DFT results

Calculations on He trapped at a vacancy of N in TaN (P-62m) (He next to 3 Ta and 1 N) with r2SCAN meta-GGA yield a He LVM energy (lowest of 3 modes, fixed host) of 51 meV, a second-lowest of the three local vibrational mode energies of He (host atoms fixed) of 61 meV and a highest He vibrational frequency ħω in the rigid-lattice approximation of 131 meV.